Computed values

- clean Co(0001) surface, C atom (bonded to 3 H, and to 2 Co of the surface) of intact adsorbed AlMe2Cl, at a coverage of 1.19/nm²: r2SCAN on r2SCAN+rVV10 geometries (remark: partly dissociated, with a bond stretched by over 18%; at best metastable, as a reacted form is lower) Bader charge on C in the ground state -0.47 e, q_Bader(C) with the core hole (hole charge included) -1.24 e, gain in QTAIM electron population of the adsorbate due to the core hole (exaggerates the charge transfer) 0.70
- HfB2 in P6/mmm, No. 191, Zr-on-Hf substitution (Zr_Hf): r2SCAN meta-GGA (remark: not checked against measurements; may not be converged with the cell's size) Zr impurity formation energy, referenced to bulk Zr and bulk Hf 0.03 eV
- GaAs in F-43m, Si on As's site at the perfect screw dislocation, Burgers vector 1/2⟨110⟩, line along ⟨110⟩, core structure: glide set, reconstructed with a double period, one defect per 16.0 Å of line: r2SCAN meta-GGA (remark: this method missed its lab check in Si) defect–dislocation binding energy for q = -1, positive for attraction 0.50 eV
- vacancy-compensated Ba-doped Hf0.5Zr0.5O2 in the antipolar Pbca structure, 3.12% Ba on cation sites, 1.56% V_O on O sites, on a (001) polar-phase template at -1% epitaxial strain, in its own energetically favored orientation, one Zr16Hf15BaO63 quasirandom configuration: DFT-LDA (remark: not checked against measurements) ΔE relative to the polar Pca2_1 film -19.9 meV per formula unit
- non-crystalline In-Zn oxide of metal composition In:Zn = 1:1, O atom (bonded to 3 In and 1 Zn; 3.59 Å from the defect) at an O vacancy holding one H (charge -1; as H on metal; the missing O was bonded to 1 In and 2 Zn; nearest metals Zn at 1.7 Å, Zn at 1.9 Å, In at 2.1 Å, Zn at 3.3 Å and Zn at 3.5 Å): LAK on r2SCAN geometries (remark: such values missed their lab check; a learned potential made the glass; it may ionize in a larger cell; metals trap two of the electrons, and in HSE06 such forms are almost never as stable as charge +1) ¹⁷O NMR quadrupolar coupling parameter C_Q -3.10 MHz
- wurtzite ZnO with Sc on 8.33% of the cation sites and compensating vacancies on 4.17% of the cation sites, stress-free, one quasi-random Zn42Sc4O48 cell: HSE06 hybrid DFT (remark: not checked against measurements) c-axis longitudinal acoustic velocity with piezoelectric stiffening 5.67 km s⁻¹
- amorphous Ga-Zn oxide (Ga:Zn = 1:2), O atom (bonded to 2 Ga and 1 Zn; to 1 Ga and 2 Zn without the defect; 2.75 Å from the defect) at an O vacancy holding one H (charge +1; as H on metal; the missing O was bonded to 2 Ga and 1 Zn; nearest metals Zn at 1.9 Å, Ga at 2.0 Å, Ga at 2.4 Å, Zn at 3.2 Å and Ga at 3.3 Å): LAK on r2SCAN geometries (remark: such values missed their lab check; a learned potential made the glass) ¹⁷O NMR quadrupolar coupling parameter C_Q -3.17 MHz
- Co(TMEDA)Cl2* + SiI3* → Co(TMEDA)Cl* + SiClI3* on Co/Si-terminated CoSi2(110), tmeda: tetramethylethylenediamine: rev-vdW-DF2 (remark: this method missed its lab check; close to its periodic image, so may depend on the cell's size; only an estimate, as no saddle converged) energy barrier measured from the isolated adsorbed reactants 0.80 eV
- Sc- and Cl-doped o-ZrO2 (Pca2₁), Sc on 6.25% of cation sites and Cl on 3.12% of anion sites, σ = 0, one Zr30Sc2O62Cl2 SQS supercell, coherent polarization reversal with polar/spacer layer exchange: DFT (PBEsol) (remark: the same calculation in r2SCAN+rVV10 missed its lab check; real films switch at far lower fields) intrinsic Ec from the steepest slope of the path (forward) 10.0 MV/cm, intrinsic coercive field from the maximum slope of the switching path, backward 1.6 MV/cm
- α-cristobalite SiO2(101) with 4.9 single silanols per nm², band of the Si-O stretch of OH bonded to Hf and Si (one mode per cell) at the reacting site after the step O-HfBr3* + H2O → O-HfBr2(OH)* + HBr (earlier: HfBr4 binds at O-H and loses Br as HBr), 1.6 nm² cell: DFT (PBEsol) (remark: the product may have lower forms) average length of the bonds undergoing the stretching vibration 1.657 Å
- Ti2AlN in P63/mmc, Rh migration by the vacancy mechanism, on Al's site, paired with a vacancy of Al: PBEsol on r2SCAN geometries (remark: the same calculation in r2SCAN missed its lab check; diffusion in real samples may be far faster) activation energy of diffusion with equilibrium vacancies, referenced to bulk Al 4.06 eV
- low-density a-InGaZnO4 (ρ = 5.53 g/cm³), H that isn't a hydroxyl's at an O vacancy holding one H (charge 0; with one electron trapped on metals): LAK on r2SCAN geometries (remark: not checked against measurements; a learned potential made the glass; such forms are almost never the stable ones; most sites may ionize in a larger cell; some sites aren't minima in HSE06) isotropic part of the hydrogen-1 hyperfine tensor averaged over 26 sites 64 MHz, isotropic part of the hydrogen-1 hyperfine tensor (lowest of 26 sites) 4.0 MHz, max. a_iso(¹H) over 26 sites 210 MHz, spread (1 s.d.) of the isotropic hyperfine constant a_iso of ¹H among 26 sites 57 MHz
- clean Ta(110) surface, surface Ta atom (bonded to 10 Ta, and to B and Cl of the adsorbate; 0.1 Å above the adsorbate-free surface's top heavy atom; Ta-Ta 2.77 to 3.38 Å, Ta-adsorbate B 2.59 Å, Ta-adsorbate Cl 2.66 Å) beside reacted BCl3 (split into BCl (on Ta) and 2 × Cl (on Ta)), at a coverage of 0.81/nm²: RPBE ΔSCF on r2SCAN+rVV10 geometries (remark: its lab check passed, but had no case like this; other products may be lower) EB(Ta 4f7/2) (EF = 0, calibrated to one experimental line) 22.10 eV, binding energy offset of the tantalum 4f7/2 photoemission peak from the substrate's own peak 0.54 eV
- Ru(0001), with a quarter layer of O in hcp hollows (2×2), gain peak (mostly the C-H stretch of CH bonded to two C and Ru; the higher in wavenumber of 2 such) in the infrared difference spectrum (after less before, reacting groups only, field normal to the surface, 20 cm-1 line width) of the step RuCp2 → Ru(C5H5)* + C5H5*, 1.0 nm² cell: r2SCAN+rVV10 (remark: such values missed their lab check in r2SCAN+rVV10; the product may have lower forms) harmonic vibrational wavenumber ν̃ 3245 cm⁻¹
- intermediate in the aqueous cleavage of the Si-C bond of Si(OH)3-CH2F (a cluster model of a low-k film, as made or after a plasma) by water, 3 further explicit waters, in pure water, associative path; at this point: adduct: B3LYP-D4/C-PCM length of the Si–C bond to the leaving group 1.912 Å
- reaction [Ti(H2O)6]³⁺ + C2H4NO2⁻ ⇌ [Ti(C2H5NO2)(OH)(H2O)4]²⁺ + H2O in aqueous solution, ligand, in any protonation state: glycinate: r2SCAN-D4/SMD//B3LYP-D4 with no outer waters (remark: the same calculation in ωB97M-V/SMD missed its lab check; the method's mean absolute error on like measurements is 10.1 log units) lg K for complex formation at 25 °C 24.5